Calculated properties

amorphous mixed oxide of indium, gallium and zinc in the atomic proportions 2:1:2, In atom (neighbours O at 2.05, 2.11, 2.16 and 2.19 Å; H at 1.87 Å; nearest metal Zn at 3.07 Å; 1.87 Å from the defect) at an O vacancy holding two H (charge 0; as two H on metals; the missing O was bonded to 3 In and 1 Ga; nearest metals Ga at 1.9 Å, In at 2.3 Å, In at 2.6 Å, In at 2.6 Å and Ga at 3.3 Å) by r2SCAN ΔSCF (remark: not checked against measurements; a learned potential made the glass) => core-level In 3d binding-energy shift (relative to its element's mean in the defect-free film) -0.13 eV